- the reaction CH2C(O)CHC(CH)O* → CH2C(O)CHC(C)O* + H* on Mo(111): r2SCAN+rVV10//rev-vdW-DF2 (remark: the same calculation in rev-vdW-DF2 missed its lab check) activation barrier from the adsorbed reactant 0.26 eV
- reaction 2 Co(acac)2(g) + 9 Al(CH3)3(g) → Co2Al9(s) + 5/6 CH3CHCH2(g) + 21/2 C2H4(g) + 8 CO(g) + 31/2 CH4(g), acac: acetylacetonate: ωB97M(2) with measured sublimation enthalpies and rev-vdW-DF2's formation energy of the solid (remark: the same calculation in ωB97M-V missed its lab check) reaction enthalpy at 298 K 3.07 eV
- defect complex of an oxygen vacancy and an added nitrogen atom near the a-Al₂O₃/a-InGaZnO₄ heterointerface, 1.4 Å into the amorphous Al2O3 from interface 2: TASK (remark: one site in one model; the glass itself may hold the carrier; includes a wider rearrangement of the stack; the same calculation in HSE06 missed its lab check) transition level above valence band of amorphous InGaZnO4 (+3/0) 0.24 eV
- Si [Fd-3m], cleavage through a sheet of Zn on Si sites in the (111) plane, 1.95 Zn per nm² or 1 per 4 primitive cells of the plane, neutral cell, cut between atomic planes 2.36 Å apart: r2SCAN+rVV10 on r2SCAN geometries (remark: not checked against measurements; may depend on the slab's thickness; less certain, as the guest may lift the face's reconstruction) change in the relaxed work of separation per Zn atom (its segregation energy from the crystal to the new surface, negative if it embrittles) -1.68 eV, relative change in the relaxed work of separation (from the pure crystal's) -15.9 %, relaxed work of separation (both faces together) 2.78 J/m²